Calculated properties

beta1-Mg3In; r2SCAN meta-GGA; ε′(633 nm) -30; imaginary part of the dielectric constant at a wavelength of 633 nm 23